tetragonal Gd2PtIn8 (P4/mmm, no. 123) / PBE+U / net spin moment: 1.32 μB per atom
Ag2Co2Si2O7 (Ama2) / PBE+U / net spin moment: 0.00 μB per atom
monoclinic La2Cr2O7 (Cc, no. 9) / r2SCAN / net spin moment: 0.36 μB per atom
Fe3Co2Pd (P4/mmm), on the lattice of Fe3Co2Ni / PBE / net spin moment: 2.04 μB per atom
laihunite (Fe3Si2O8) / PBE+U / net spin moment: 0.00 μB per atom
orthorhombic CsMnPtF5 (Imma, no. 74) / r2SCAN / net spin moment: 0.00 μB per atom
tetragonal Ba2HfMnO6 (P4/mmm, no. 123), lattice fixed to that of Ba2TiMnO6 / PBE / net spin moment: 0.30 μB per atom
VW2NbS8 (Pmm2) / vdW-DF-C09 / net spin moment: 0.00 μB per atom